We ran r²SCAN on Cd7S6Se [R3m] and found that its mean electron effective mass is 0.14 m_e. When Mg<sub>2</sub>IrAl<sub>3</sub> [R-3m, #166] is calculated with vdW-DF3-opt2, the density of states within about 0.2 eV of the Fermi level is 0.348 states/eV per atom. We ran r²SCAN on AlB<sub>4</sub>N<sub>3</sub>P<sub>2</sub> [Cm, #8] and found that its bulk modulus is 183 GPa. We ran GGA-PBEsol on CsCuF<sub>5</sub> [C2/m, #12] (on the lattice of CsAgF5) (remark: without LO-TO splitting) and found that its highest zone-center phonon frequency is 649 cm-1. When MgLaCuP<sub>2</sub> [P3m1, #156] is calculated with LDA (remark: without LO-TO splitting), the highest zone-center phonon frequency is 387 cm-1. We ran MACE-MPA-0 (machine-learned potential) on Y<sub>3</sub>GaO [Pm-3m, #221] (remark: without LO-TO splitting) and found that its highest zone-center phonon frequency is 378 cm-1. We ran PET-OMat-S (machine-learned potential) on HfNb2Au [P4/mmm] and found that its elastic constant C11 is 186.0 GPa, its elastic constant C12 is 85.31 GPa, its elastic constant C13 is 137.5 GPa, its elastic constant C33 is 183.9 GPa and its elastic constant C44 is 61.10 GPa. We ran PET-OMat-S (machine-learned potential) on GeNb<sub>2</sub>GaSb<sub>2</sub> [P-4m2, #115] and found that its volume is 19.5 Å³/atom. When Sb<sub>2</sub>S<sub>2</sub>Se [R-3m, #166] (-0.75% biaxial strain in the (0001) plane) is calculated with HSE06+D3 (remark: doubtful), the energy relative to the unstrained cell is 1.022 meV/atom. When Ba4Y3BiO10 [P1] is calculated with r²SCAN, the lowest optical phonon at the zone centre (negative if imaginary) is 37.44 cm⁻¹, the mean electronic relative permittivity is 3.651 and the long-wavelength refractive index (mean over directions) is 1.911. We ran r2SCAN+D4 on Ba<sub>3</sub>ZnO<sub>4</sub> [Cmmm, #65] (remark: doubtful: it includes the strain energy of another functional's geometry) and found that its formation energy is -2.25 eV/atom. We ran r2SCAN+rVV10 on TiSn<sub>2</sub>Se<sub>6</sub> [C2/m, #12] (remark: without LO-TO splitting) and found that its highest zone-center phonon frequency is 270 cm-1. When Mn<sub>9</sub>CoPt<sub>2</sub> [P-3m1, #164] is calculated with AM05 (remark: not the ground state), the net magnetic moment is 0.25 μB/atom. When BaLaH5 [C2/c] is calculated with GGA-PBEsol, the lowest optical phonon at the zone centre (negative if imaginary) is -367.2 cm⁻¹, the mean electronic relative permittivity is 5.079 and the long-wavelength refractive index (mean over directions) is 2.254. When Cu3Te2 [P4mm] is calculated with AM05, the formation energy is -0.04 eV/atom. When Ga<sub>4</sub>AlSb<sub>3</sub>As<sub>2</sub> [Imm2, #44] is calculated with MACE-MPA-0 (machine-learned potential) (remark: without LO-TO splitting), the highest zone-center phonon frequency is 293 cm-1. We ran WC on ScPdCdZn [F-43m, #216] and found that its density of states within about 0.2 eV of the Fermi level is 0.566 states/eV per atom and its mean Fermi velocity is 5.541 10⁵ m/s. We ran r²SCAN on LaCd<sub>2</sub> [Fd-3m, #227] and found that its calculated band gap is 0.00 eV. When NbRuZn [P6<sub>3</sub>/mmc, #194] is calculated with HISS+SOC, the calculated band gap is 0.00 eV. When Sn3S3Se2Te [P3m1] is calculated with r2SCAN+rVV10, the elastic constant C33 is 28.23 GPa, the elastic constant C44 is 8.51 GPa and the Poisson's ratio (Hill average) is 0.275. We ran SevenNet-l3i5 (machine-learned potential) on HfTiGe [I4/mmm] and found that its shear modulus (Hill average) is 44.85 GPa, its Young's modulus (Hill average) is 119.8 GPa, its elastic constant C11 is 159.0 GPa, its elastic constant C12 is 104.2 GPa, its elastic constant C13 is 93.69 GPa and its elastic constant C33 is 194.8 GPa. We ran GGA-PBEsol on Ti6In2ON [Fm-3m] and found that its volume is 14.3 Å³/atom. When SrGe2Br5Cl [Cm] is calculated with PET-OMAD-S (machine-learned potential), the lowest optical phonon at the zone centre (negative if imaginary) is -63.17 cm⁻¹. When ZnTe [P6<sub>4</sub>22, #181] (-0.8% uniaxial strain along [1-100]) is calculated with PBEsol on HSE06 bands + spin-orbit coupling, the electron mobility at 300 K (mean over directions) is 1650 cm²/(V s), the electron mobility at 300 K (along the stress) is 1479 cm²/(V s), the electron mobility at 300 K (across the stress, on average) is 1735 cm²/(V s), the hole mobility at 300 K (mean over directions) is 152.5 cm²/(V s), the hole mobility at 300 K (along the stress) is 52.16 cm²/(V s) and the hole mobility at 300 K (across the stress, on average) is 202.7 cm²/(V s). When unstrained ZnTe (sphalerite, F-43m) is measured, the electron mobility is 340 cm²/(V s) (298 K). When unstrained ZnTe (zinc blende, F-43m) is measured, the hole mobility is 100 cm²/(V s) (approximate).